Calculations on the point defect Mg_Tl in GdTlSe2 in R-3m (substitution level 1/7) with DFT-PBEsol yield a lattice constant a of 4.157 Å, a lattice constant c of 22.37 Å, a mean distance from the doped site to its 6 nearest neighbours of 3.123 Å and a change in volume per atom of -1.419 %.
Calculations on the point defect Br_Te (site 1 of 4) in Cd7Se3Te4 in R3m (substitution level 1/12) with MS1 (remark: doubtful: it includes the strain energy of another functional's geometry) yield a substitution energy of 0.39 eV.